First-principles data

HfTaB4 (P6/mmm), neutral Hf-on-Ta antisite, 54-atom cell, from the pure elements / hybrid DFT (HSE06) (remark: doubtful: it includes the strain energy of another functional's geometry) / formation energy: -1.1 eV